With transition-state theory on rev-vdW-DF2//r²SCAN+rVV10 (no better than guessing on published processes), we obtain for the initial uptake of bis(tert-butylimido)bis(dimethylamido)molybdenum after the inhibitor butanethiol (100 Pa; a layer with a one-molecule gap in each cell wherever it stays) on bare TiN(100) versus amorphous SiO2 with 4.1 OH per nm² (precursor at 10 Pa) (remark: this method missed its lab check on sticking probabilities; first steps on ideal surfaces, not a film's selectivity; one patch of a glass that a learned potential made; the slab has a lower form; this approach missed its lab check on selectivity; uptake on SiO2 may be too high; uptake on TiN(100) is rough) a log₁₀ of the uptake-rate ratio of TiN(100) to SiO2 at 150 °C of -75.1, a log₁₀ of the uptake-rate ratio of TiN(100) to SiO2 at 250 °C of -62.9 and a log₁₀ of the uptake-rate ratio of TiN(100) to SiO2 at 350 °C of -54.6.